the gas-phase abstraction Ti(N(CH3)2)4 + H → Ti(CH3NCH2)(N(CH3)2)3 + H2 / ωB97X-D3(BJ) / net atomic charge of Ti in the first product by Hirshfeld partitioning 0.40 e / r(H-H) for the newly formed bond in product 2 0.76 Å / second-product Mayer bond order for the new H-H bond 1.00
amorphous oxide of In and Zn in the atomic ratio 1:3, H atom (neighbours Zn at 1.60 Å (which has 3 O), Zn at 1.82 Å (4 O); nearest O at 2.67 and 2.81 Å) at an O vacancy holding one H (charge +1; as H on metal; the missing O was bonded to 2 In and 2 Zn; nearest metals Zn at 1.8 Å, Zn at 2.3 Å, In at 2.5 Å, In at 2.6 Å and Zn at 2.8 Å) / DFT-r2SCAN (remark: such values missed their lab check, which had only other elements; a learned potential made the glass) / ²H quadrupolar coupling constant (C_Q) 0.045 MHz / η (EFG) 0.77
the reaction CH2CH* → CH2C* + H* on Si-terminated tetragonal WSi2(112) / rev-vdW-DF2 (remark: the barrier may be too low, as DFT didn't follow the whole path) / d(C–H) at the transition state for the bond being cleaved 1.65 Å / magnitude of the TS imaginary frequency with the slab atoms held fixed 822 cm⁻¹ / q_Bader(ads) at the TS -1.83 e / E_ZPE(TS) − E_ZPE(IS) -0.16 eV
gas-phase reaction SiCl3(CH2CH2CH3) + SiH3OSiOSiH3 → SiCl(OSiH3)2(SiCl2(CH2CH2CH3)), second reactant: a molecular model of a twofold Si, which is a silylene; surface modeled: silica / r2SCAN-D4//ωB97X-D3(BJ) (remark: not checked against measurements) / activation enthalpy at 298 K relative to the separated reactants on the singlet surface 33.2 kJ mol⁻¹
pristine Cu(111), reaction SiMe2(nBu)(NMe2) → SiMe2(nBu)* + NMe2* (SiMe2(nBu)(NMe2) = butyl(dimethylamino)dimethylsilane), A = 1.48 nm² per cell / r2SCAN+rVV10 / Bader charge of the reacting Cu atom at the transition state 0.07 e / Bader charge of the reacting Si atom at the transition state 2.44 e / Bader charge of the reacting N atom at the transition state -1.12 e
GaN(0001), with OH on three in four of the top Ga atoms and H2O on the rest, band of the torsion of OH bonded to Ga (mixed with the Ga-O stretch of OH2 bonded to Ga; the 3rd highest in wavenumber of 4 such; 2 modes per cell), 1.0 nm² cell / r2SCAN+rVV10 (remark: the slab has an unscreened polarization field) / band composition (share of the assigned motion) 58 %
In replacing one Ni atom at a depth of 0.7 Å in Ni-terminated δ-Ni2Si(100), off-site relaxation of In, indices for a cell with b < a < c / RPBE on rescaled rev-vdW-DF2 geometries (remark: the same calculation in rev-vdW-DF2 missed its lab check on pure metals; the clean slab may be magnetic) / incorporation energy of In in place of Ni (In supplied by gaseous InH3 minus 3/2 H2, removed atom added to the ferromagnetic Ni crystal) -1.61 eV
amorphous oxide of In and Ga in the atomic ratio 1:1, O atom (neighbours Ga at 1.82 Å (which has 4 O), Ga at 1.93 Å (5 O), In at 2.20 Å (5 O)), pristine, quenched model 2, 1 eV broadening, energies calibrated against the measured ZnO peak / LAK with a full core hole on r2SCAN geometries (remark: not checked against measurements; a learned potential made the glass) / absolute height of the 1st of 4 peaks in the oxygen K-edge absorption spectrum 1.02 Mb / σ_peak (O K-edge, 2nd of 4 peaks) 1.02 Mb / oxygen K-edge X-ray absorption cross section at peak 3 of 4 0.64 Mb / photoabsorption cross-section σ at O K-edge peak 4 of 4 0.39 Mb
TaCl5 on Al-terminated Al3Ta(110) / rev-vdW-DF2 / shortest Ta_ads–Ta_surf distance 3.04 Å / smallest bond length between Ta of the adsorbate and Al of the surface 3.15 Å / smallest bond length between Cl of the adsorbate and Al of the surface 2.30 Å / maximum Ta-Cl bond length within the adsorbate 2.51 Å
CH4 adsorbed on Ir(111) with a precoverage of 5.8 CH3C nm⁻², in-plane cell area 1.03 nm² / rev-vdW-DF2 (remark: this method missed its lab check on clean surfaces) / adsorption energy E_ads (negative = bound) -0.22 eV / change in adsorbate binding energy from the clean surface (positive = weakened, negative = strengthened) -0.09 eV
BuNH2 adsorbed on amorphous SiO2 with 4.1 OH per nm², undissociated, 0.69 molecules/nm² / rev-vdW-DF2//r2SCAN+rVV10 (remark: the same calculation in r2SCAN+rVV10 missed its lab check; one small patch, and a learned potential made the glass; the surface is metastable, as it has a lower form) / adsorption energy (negative if bound) -1.28 eV
the Σ7 (321)[-111] symmetric tilt grain boundary in CsCl-type IrAl / LAK + Landauer transport (remark: the same calculation in r2SCAN missed its lab check on pure metals' clean boundaries) / specific resistance 7.44 fΩ m² / mean electron reflection probability 67.8 % / Landauer conductance divided by cross-sectional area 0.09108 ×10¹⁵ S/m²
bond cleavage in adsorbed SiH2Br yielding SiHBr* + H* on the Mo/Si termination of tetragonal MoSi2(110) / rev-vdW-DF2 (remark: this method missed its lab check; a lower path, on which other bonds change too, may exist; further bonds break past the saddle) / activation energy (Ea) relative to the adsorbed reactant state 0.49 eV
reaction SiF4* → SiF3* + F* on CsCl-type RuSi(110) / non-spin-polarized r2SCAN+rVV10//rev-vdW-DF2 in VASP (remark: the same calculation in rev-vdW-DF2 missed its lab check; these minima needn't be the lowest) / forward reaction barrier relative to the local minimum directly before the TS 0.036 eV / reverse activation barrier from the local minimum immediately after the transition state 0.168 eV
monoclinic Al7BN8 (Cm), point defect Ga(Al), ordered alloy, Wyckoff 4b, NN: 4 N, d_avg = 1.90 Å, Δμi = 0 vs. pure elements / DFT-HSE06 (remark: not checked against measurements) / formation energy with the Fermi level at midgap 1.86 eV / defect charge state q (EF at midgap) 0.00 e / charge-state +2 formation energy (EF at the VB maximum) 0.46 eV / charge-state 0 formation energy (EF at the VB maximum) 1.86 eV
otherwise H-covered 3C-SiC(001)-2×1, band of the Si-H stretch of SiH bonded to two C and Si (one mode per cell) at the reacting site after the step C2H2(g) → C2H2* (at the two atoms of one dimer (bare Si and bare Si)), 1.5 nm² cell / rev-vdW-DF2 (remark: the product may have lower forms) / average length of the stretching bonds 1.505 Å